| Compound | Theory | d(B-S) to the leaving ligand in the reactant [angstrom] | Summed Wiberg-Mayer bond order to the departing ligand | Reciprocal of the compliance constant of the bond that breaks [N/m] | QTAIM charge of the leaving ligand in the reactant [e] | ΔE_elec for dissociation into unrelaxed fragments [kJ/mol] |
|---|---|---|---|---|---|---|
| the gas-phase reaction BH3(SMe2) → BH3 + Me2S | PBE0-D3(BJ) | 1.924 | 0.86 | 149 | 0.09 | 183 |
| the gas-phase reaction BMe3(SMe2) → BMe3 + Me2S | PBE0-D3(BJ) | 2.051 | 0.68 | 61 | 0.12 | 106 |